compound	system	theory	remark	ΔH‡ at 298 K for one step [kJ mol⁻¹]
gas-phase reaction Zn(C2H5)(acac) → ZnH(acac) + C2H4	acac: acetylacetonate	RPBE//PBE0-D3(BJ)	the same calculation in ωB97M-V missed its lab check on main-group barriers	194.4